* baddeleyite-type hafnium oxide, F-for-O substitution paired with a vacancy on the O sublattice, charge-state-specific ground-state geometry: DD-r2SCAN (remark: the supercell may bias an open shell's anisotropy; not checked against measurements) lowest eigenvalue of the elastic dipole tensor in charge state 0 (positive for lattice expansion) -3.4 eV, intermediate eigenvalue of the elastic dipole tensor in charge state 0 (positive for lattice expansion) -1.3 eV, elastic dipole tensor, max. principal value (q = 0, > 0 for expansion) 4.0 eV
* BN (boron nitride) (F-43m, no. 216), Si-for-B substitution paired with a vacancy on the B sublattice, in the lowest-energy configuration along its migration path: HSE06 (remark: not checked against measurements) lowest of the three principal elastic dipole components, charge -2, Fermi level pinned to the VBM (positive = lattice dilation) 17.1 eV, elastic dipole P_mid (intermediate eigenvalue, positive for outward expansion of the crystal), charge -2, E_F = VBM 24.3 eV, elastic dipole tensor, max. principal value (q = -2, E_F at VBM, > 0 for expansion) 27.4 eV
* wurtzite GaN (P63mc), interstitial As, in the lowest form on its migration path: DD-r2SCAN (remark: a rival form or path lies close; not checked against measurements) lowest of the three principal elastic dipole components, charge +3, Fermi level pinned to the VBM (positive = lattice dilation) 23.7 eV, elastic dipole P_mid (intermediate eigenvalue, positive for outward expansion of the crystal), charge +3, E_F = VBM 28.7 eV, elastic dipole tensor, max. principal value (q = +3, E_F at VBM, > 0 for expansion) 33.4 eV
* sapphire (alumina), oxygen divacancy, charge-state-specific ground-state geometry: HSE06 (remark: not checked against measurements) lowest of the three principal elastic dipole components, charge +2, Fermi level pinned to the VBM (positive = lattice dilation) -4.8 eV, elastic dipole P_mid (intermediate eigenvalue, positive for outward expansion of the crystal), charge +2, E_F = VBM 2.2 eV, elastic dipole tensor, max. principal value (q = +2, E_F at VBM, > 0 for expansion) 16.7 eV
* rock-salt magnesium oxide, N-for-O substitution paired with an interstitial H atom, charge-state-specific ground-state geometry: HSE06 (remark: the supercell may bias an open shell's anisotropy; not checked against measurements) lowest of the three principal elastic dipole components, charge +1, Fermi level pinned to the VBM (positive = lattice dilation) 4.2 eV, elastic dipole P_mid (intermediate eigenvalue, positive for outward expansion of the crystal), charge +1, E_F = VBM 5.3 eV, elastic dipole tensor, max. principal value (q = +1, E_F at VBM, > 0 for expansion) 10.7 eV
* 4H-SiC (P63mc), F on C's site next to P on C's site, in its lowest form at each charge: DD-r2SCAN (remark: not checked against measurements) lowest eigenvalue of the elastic dipole tensor in charge state 0 (positive for lattice expansion) 2.6 eV, intermediate eigenvalue of the elastic dipole tensor in charge state 0 (positive for lattice expansion) 22.7 eV, elastic dipole tensor, max. principal value (q = 0, > 0 for expansion) 49.5 eV
* α-titanium, vacancy, in the lowest-energy configuration along its migration path: RPBE (remark: the same calculation in PBEsol missed its lab check) minimum principal component of the elastic dipole tensor (positive = expansive) -5.6 eV, median of the three elastic dipole tensor eigenvalues (positive when the crystal tends to expand) -3.6 eV, highest principal component of the elastic dipole tensor, P_max (positive for expansion of the host) -3.6 eV
* bixbyite indium oxide, N-for-O substitution paired with an interstitial H atom, charge-state-specific ground-state geometry: DD-r2SCAN (remark: the pair may not be bound; the supercell may bias an open shell's anisotropy; not checked against measurements) lowest of the three principal elastic dipole components, charge +3, Fermi level pinned to the VBM (positive = lattice dilation) 10.2 eV, elastic dipole P_mid (intermediate eigenvalue, positive for outward expansion of the crystal), charge +3, E_F = VBM 15.1 eV, elastic dipole tensor, max. principal value (q = +3, E_F at VBM, > 0 for expansion) 19.3 eV